Simulation summary

Crystal; Space group; Theory; Remark; Total energy with respect to the Pnnm structure [meV/atom]
CN; P63mc; TPSS; doubtful: it includes the strain energy of another functional's geometry; 1631